Simulation summary

- Pd3CaSr2Sb4 in P-4m2, neutral Sb vacancy (site 1 of 3), relative to the pure elements, supercell of 30 atoms: hybrid DFT (HSE06) (remark: doubtful: it includes the strain energy of another functional's geometry) formation energy E_f 1.11 eV
- (10-11)-oriented PdRhIr surface in P-3m1, t_film = 9.2 Å: TM workfunction 5.18 eV